DFT results

Formula	System	Functional	Remark	¹⁴N Fermi contact hyperfine constant [MHz]	¹⁴N anisotropic hyperfine constant b (A∥ = a + 2b) [MHz]
hexagonal BN	antisite B on the N sublattice adjacent to a Be substitutional on B (B_N–Be_B), at the measured lattice, charge 0, spin 1/2, about Cs symmetry, nucleus: N with 3 B at 1.45 to 1.47 Å, 2.51 Å from the atom with the most spin, mean of 2 alike	r2SCAN on HSE06 geometries	in a test radical the isotropic part was over 25% off the all-electron value	0.70	1.10
AlN	Hf substitutional on Al adjacent to a Hf substitutional on Al (Hf_Al–Hf_Al), charge +1, spin 1/2, about Cs symmetry, nucleus: N with 3 Al at 1.88 to 1.89 Å and 1 Hf at 2.08 Å, 2.08 Å from the atom with the most spin, mean of 2 alike	r2SCAN on HSE06 geometries	in a test radical the isotropic part was over 25% off the all-electron value	9.19	1.59